First-principles data

When orthorhombic Pd₂SiGe (space group No. 26) is calculated with PBEsol, the N(E) within ~0.2 eV of EF is 0.250 states/eV per atom.
When rhombohedral Mg₄SnSe₄Te (space group No. 160) is calculated with rev-vdW-DF2, the me* is 0.26 m_e.